Simulation summary

compound	system	method	remark	E_seg relative to the film center (negative favors segregation) [eV per N]
free-standing (-111) slab of monoclinic (P21/c) Hf0.5Zr0.5O2 with 6 cation layers	Hf and Zr in alternate planes, bare, doped with 2 N for O and 1 O vacancy per 44 Å² cell, dopants in the second cation layer	r²SCAN on r²SCAN+rVV10 geometries	the same calculation in r2SCAN+rVV10 missed its lab check; includes a move of the O vacancy to the surface	-0.434